First-principles data

B2GP-PLYP-D3(BJ)//ωB97X-D3(BJ) gives the vapor-phase elimination of atomic F from SbOF to give SbO (remark: not checked against measurements) a bond dissociation energy at 0 K of 4.61 eV.
PBE0-D3(BJ)//ωB97X-D3(BJ) gives the vapor-phase elimination of atomic H from HfHCl to give HfCl (remark: not checked against measurements) a bond dissociation energy at 0 K of 2.87 eV.